DFT results

Calculations on the (110) facet of Sr$_{2}$Rh [Fm$\bar{3}$m] (10.2 Å thick) with r2SCAN meta-GGA yield a WF of 2.80 eV.
Calculations on the (110) facet of Ba$_{2}$SrMg [P4/mmm] (12.2 Å thick) with MS0 yield a WF of 2.47 eV.
With DFT (PBEsol), we obtain for the (010) facet of La$_{3}$Au$_{2}$Si$_{4}$ [C2/m] (4.2 Å thick) a WF of 3.66 eV.
Calculations on the (001) facet of Ca$_{3}$FeN$_{3}$ [Cmcm] (12.4 Å thick) with DFT (PBEsol) yield a WF of 2.94 eV.
With SCAN+rVV10, we obtain for the (11$\bar{2}$0) facet of La$_{3}$Bi$_{2}$S [P$\bar{3}$m1] (8.9 Å thick) (remark: doubtful) a WF of 3.33 eV.
Calculations on the (110) facet of Ag$_{3}$Cu$_{2}$ [I4/mmm] (7.9 Å thick) with r2SCAN+D4 yield a WF of 4.32 eV.
With r2SCAN+rVV10, we obtain for the (100) surface of VCr7 [I4/mmm] (8.0 Å film) a WF of 4.99 eV.
With HSE06 hybrid DFT, we obtain for a freestanding sheet of Ag$_{2}$TcI$_{6}$ [R$\bar{3}$] (1 monolayer) a WF of 5.99 eV.
Calculations on the (110) facet of NbRhAu [I4mm] (11.9 Å thick) with DFT (PBEsol) yield a WF of 4.94 eV.
With HSE06 hybrid DFT, we obtain for the (110) facet of AgIn$_{4}$ [I4/m] (9.8 Å thick) (remark: doubtful: the cells may differ in a second way, such as a distortion that only some of them made, so their differences needn't come from the stated change) a WF of 3.86 eV.
Calculations on a (110)-oriented slab of NbRuRhAl (thickness of about 8 Å, with substitution of the outermost Al by Ti) with HSE06 hybrid DFT yield a WF of 4.62 eV.
With r2SCAN+rVV10, we obtain for the (100) facet of Nb$_{2}$NiGe$_{2}$ [C2/m] (8.6 Å thick) a WF of 4.34 eV.
Calculations on the (010) facet of TaPt$_{5}$ [Cmmm] (5.9 Å thick) with HSE06 hybrid DFT (remark: doubtful) yield a WF of 4.78 eV.
Calculations on the (11$\bar{2}$0) facet of FeIr$_{2}$Pd [R$\bar{3}$m] (6.7 Å thick) with vdW-DF yield a WF of 4.39 eV.
With r2SCAN meta-GGA, we obtain for a (110)-oriented slab of Ta$_{2}$W (~9 Å slab cut parallel to {611} of the cubic parent structure, with Mo occupying the outermost W sites) a WF of 3.60 eV.
Calculations on the (110) surface of La5SnTe4 [I4/m] (14.4 Å film) with HSE06 hybrid DFT yield a WF of 2.62 eV.
Calculations on a (101)-oriented slab of Hf$_{2}$Ni$_{2}$Ga (ca. 12 Å thick, in the ordered crystal's own setting, outermost Ni sites occupied by Fe) with DFT (PBEsol) yield a WF of 3.63 eV.
With AM05, we obtain for the (001) facet of Ca$_{5}$Pt$_{2}$ [C2/c] (11.2 Å thick) a WF of 2.08 eV.
Calculations on the (10$\bar{1}$0) facet of delafossite AgInO$_{2}$ [R$\bar{3}$m] (5.7 Å thick) with WC yield a WF of 5.49 eV.
Calculations on the (111) facet of L12 TiAl$_{3}$ (6.8 Å thick) with HSE06 hybrid DFT (remark: doubtful) yield a WF of 4.54 eV.
Calculations on the (10-10) surface of HfN [P63/mmc] (5.4 Å film) with MS-B86bl yield a WF of 3.73 eV. Measurements on HfN (Fm-3m) find a work function of 3.7 eV.
Calculations on the (101) facet of Mg$_{4}$AlSn [P4/mmm] (15.4 Å thick) with DFT (PBEsol) yield a WF of 3.67 eV.
With DFT-LDA, we obtain for a (110) film of WRh8 (about 11 Å thick ({100} on the underlying cubic axes)) a WF of 5.23 eV.
With r2SCAN meta-GGA, we obtain for a (11$\bar{2}$0)-oriented slab of Mg$_{4}$PtPdGe$_{2}$ (thickness of about 9 Å, with substitution of the outermost Mg by Cd) a WF of 4.38 eV.
With mBEEF, we obtain for the (11$\bar{2}$0) facet of RbCrSe$_{2}$ [R$\bar{3}$m] (3.8 Å thick) a WF of 3.71 eV.
Calculations on the (110) surface of Fe4NiAl5 [P4/mmm] (6.1 Å film) with BEEF-vdW yield a WF of 4.89 eV.
With vdW-DF-C09, we obtain for the (10$\bar{1}$0) facet of Ru$_{5}$Rh [R32] (8.1 Å thick) a WF of 4.39 eV.
With DFT (PBEsol), we obtain for the (110) facet of Co$_{2}$AgAl$_{3}$ [P4/mmm] (4.0 Å thick) a WF of 4.67 eV.
With DFT (PBEsol), we obtain for the (101) facet of Ru$_{2}$CoAl$_{3}$ [P4/mmm] (13.9 Å thick) a WF of 4.20 eV.
Calculations on the (10-10) surface of Y4PdAg2Ga [R-3m] (7.2 Å film) with r2SCAN+D3(BJ)+SOC yield a WF of 3.13 eV.
With rev-vdW-DF2, we obtain for the (110) facet of LaPt [Fm$\bar{3}$m] (16.8 Å thick) a WF of 3.44 eV.
Calculations on the (100) facet of ZrTiZnGa [I$\bar{4}$m2] (4.1 Å thick) with HSE06 hybrid DFT yield a WF of 3.67 eV.